Calculated properties

Pd5Sr2P2 [P4/mmm]; r²SCAN; elastic modulus c11 143 GPa; elastic modulus c12 72.5 GPa; elastic modulus c13 82.9 GPa; elastic modulus c33 149 GPa; elastic modulus c44 52.6 GPa; elastic modulus c66 38.9 GPa
MgY5 [Cm]; r²SCAN; elastic modulus c44 27.4 GPa; elastic modulus c55 15.5 GPa; elastic modulus c66 25.6 GPa; elastic modulus c15 -8.9 GPa; elastic modulus c25 10.6 GPa; elastic modulus c35 0.3 GPa
Hf3SiN [Cmcm]; r²SCAN; elastic modulus c44 97.7 GPa; elastic modulus c55 143 GPa; elastic modulus c66 157 GPa
Sc5Ta [Amm2]; r²SCAN; elastic modulus c44 28.7 GPa; elastic modulus c55 39.2 GPa; elastic modulus c66 36.3 GPa
Ni6GaAl5 [Cmmm]; r²SCAN; elastic modulus c11 319 GPa; elastic modulus c12 60.2 GPa; elastic modulus c13 152 GPa; elastic modulus c22 319 GPa; elastic modulus c23 152 GPa; elastic modulus c33 228 GPa
Al3CuPtNiZr3 [P-6]; r²SCAN; elastic modulus c11 233 GPa; elastic modulus c12 89.2 GPa; elastic modulus c13 122 GPa; elastic modulus c33 195 GPa; elastic modulus c44 100 GPa
SnCaSr [P2_1/m]; r²SCAN; elastic modulus c11 57.9 GPa; elastic modulus c12 19.3 GPa; elastic modulus c13 18.4 GPa; elastic modulus c22 61.0 GPa; elastic modulus c23 19.2 GPa; elastic modulus c33 57.4 GPa
LaPd2PtSi [I4mm]; r²SCAN; elastic modulus c11 184 GPa; elastic modulus c12 104 GPa; elastic modulus c13 115 GPa; elastic modulus c33 200 GPa; elastic modulus c44 50.0 GPa; elastic modulus c66 52.8 GPa
Ni4Ti2HfAs4 [Pm]; r²SCAN; elastic modulus c46 0.5 GPa
ZnLiKS2 [I-4m2]; r²SCAN; elastic modulus c11 87.1 GPa; elastic modulus c12 9.0 GPa; elastic modulus c13 15.0 GPa; elastic modulus c33 56.3 GPa; elastic modulus c44 10.0 GPa; elastic modulus c66 23.1 GPa
VTiNaS4 [Cm]; r²SCAN; elastic modulus c46 -3.6 GPa
ordered CaCuAs0.5P0.5 [P-6m2]; r²SCAN; elastic modulus c11 188 GPa; elastic modulus c12 50.1 GPa; elastic modulus c13 34.0 GPa; elastic modulus c33 101 GPa; elastic modulus c44 41.9 GPa
SnLa4Sb2Te [I-4m2]; r2SCAN+rVV10; elastic modulus c11 137 GPa; elastic modulus c12 14.7 GPa; elastic modulus c13 14.6 GPa; elastic modulus c33 140 GPa; elastic modulus c44 19.8 GPa; elastic modulus c66 18.0 GPa
C2H14Mn2N2O10P2 [P1]; r2SCAN+U+rVV10; elastic modulus c45 2.7 GPa; elastic modulus c46 2.3 GPa; elastic modulus c56 5.5 GPa
C2H6NiO6 (nickel formate dihydrate) [P2_1/c]; r2SCAN+U+rVV10; elastic modulus c11 60.7 GPa; elastic modulus c12 26.9 GPa; elastic modulus c13 31.1 GPa; elastic modulus c22 43.2 GPa; elastic modulus c23 29.5 GPa; elastic modulus c33 56.8 GPa
Ga4Rh5Ca2 [Fmmm]; r²SCAN; elastic modulus c44 36.0 GPa; elastic modulus c55 50.9 GPa; elastic modulus c66 40.6 GPa
Se2S [P1]; r2SCAN+rVV10; elastic modulus c24 -1.4 GPa; elastic modulus c25 -5.2 GPa; elastic modulus c26 -0.3 GPa; elastic modulus c34 -0.4 GPa; elastic modulus c35 -0.5 GPa; elastic modulus c36 -0.8 GPa
Ca2Te3O8 [C2/c]; r²SCAN; elastic modulus c46 -2.3 GPa
Ag3Pd2Mg4 [P-3m1]; r²SCAN; elastic modulus c11 143 GPa; elastic modulus c12 69.8 GPa; elastic modulus c13 48.2 GPa; elastic modulus c33 154 GPa; elastic modulus c44 23.8 GPa; elastic modulus c14 -25.9 GPa
CaCr3(BO3)4 [R32]; r2SCAN+U; elastic modulus c11 381 GPa; elastic modulus c12 160 GPa; elastic modulus c13 109 GPa; elastic modulus c33 211 GPa; elastic modulus c44 68.0 GPa; elastic modulus c14 35.4 GPa
SI2O6 (iodosyl sulfate) [C2/c]; r2SCAN+rVV10; elastic modulus c11 140 GPa; elastic modulus c12 81.2 GPa; elastic modulus c13 6.3 GPa; elastic modulus c22 86.6 GPa; elastic modulus c23 9.1 GPa; elastic modulus c33 32.0 GPa
TaGaCa2O6 [C2/m]; r²SCAN; elastic modulus c44 86.3 GPa; elastic modulus c55 96.4 GPa; elastic modulus c66 80.8 GPa; elastic modulus c15 -12.1 GPa; elastic modulus c25 -4.4 GPa; elastic modulus c35 -20.5 GPa
CuIrO4 [Cmmm]; r²SCAN; elastic modulus c44 96.2 GPa; elastic modulus c55 80.1 GPa; elastic modulus c66 36.4 GPa
C16H30N4O2S2 [P-1]; r2SCAN+rVV10; elastic modulus c24 -3.2 GPa; elastic modulus c25 -0.8 GPa; elastic modulus c26 -2.0 GPa; elastic modulus c34 0.5 GPa; elastic modulus c35 -2.7 GPa; elastic modulus c36 2.9 GPa
Cu2MoO4(SeO3) [P21/c]; r2SCAN+rVV10; elastic modulus c11 66.5 GPa; elastic modulus c12 37.0 GPa; elastic modulus c13 48.7 GPa; elastic modulus c22 105 GPa; elastic modulus c23 52.6 GPa; elastic modulus c33 190 GPa
W3Te4 [R-3]; r2SCAN+rVV10; elastic modulus c11 73.2 GPa; elastic modulus c12 24.9 GPa; elastic modulus c13 33.9 GPa; elastic modulus c33 63.1 GPa; elastic modulus c44 33.9 GPa; elastic modulus c14 21.7 GPa
MoNbC [Fdd2]; r²SCAN; elastic modulus c11 446 GPa; elastic modulus c12 188 GPa; elastic modulus c13 184 GPa; elastic modulus c22 471 GPa; elastic modulus c23 166 GPa; elastic modulus c33 460 GPa
Al4BaO7 [Pnma]; r²SCAN; elastic modulus c44 37.6 GPa; elastic modulus c55 56.0 GPa; elastic modulus c66 39.9 GPa
Cu4HfSc2Si4 [Immm]; r²SCAN; elastic modulus c11 259 GPa; elastic modulus c12 91.3 GPa; elastic modulus c13 67.2 GPa; elastic modulus c22 249 GPa; elastic modulus c23 81.2 GPa; elastic modulus c33 278 GPa
VTiS3 [R-3]; r²SCAN; elastic modulus c11 154 GPa; elastic modulus c12 47.8 GPa; elastic modulus c13 65.4 GPa; elastic modulus c33 161 GPa; elastic modulus c44 77.7 GPa; elastic modulus c14 -11.1 GPa
TiNi4Al3 [P4/mmm]; r²SCAN; elastic modulus c11 311 GPa; elastic modulus c12 73.2 GPa; elastic modulus c13 148 GPa; elastic modulus c33 236 GPa; elastic modulus c44 120 GPa; elastic modulus c66 48.8 GPa
Pd4Cu5Ge [P-1]; r²SCAN; elastic modulus c45 4.6 GPa; elastic modulus c46 11.7 GPa; elastic modulus c56 16.4 GPa